InGaZnO<sub>4</sub> in the amorphous state, In atom (neighbours O at 2.04, 2.07, 2.12, 2.14 and 2.20 Å; nearest metal Ga at 3.15 Å; 3.76 Å from the defect) at an O vacancy holding one H (charge 0; as H on metal; the missing O was bonded to 1 In, 2 Ga and 1 Zn; nearest metals Ga at 1.8 Å, Zn at 2.1 Å, In at 2.3 Å, Ga at 2.4 Å and In at 3.3 Å) by r²SCAN (remark: a learned potential made the glass; it may ionize in a larger cell; this form is never the stable one in HSE06) -> net s spin on the atom (in its PAW sphere) 0.004 electrons, net p spin on the atom (in its PAW sphere) 0.002 electrons, net d spin on the atom (in its PAW sphere) 0.000 electrons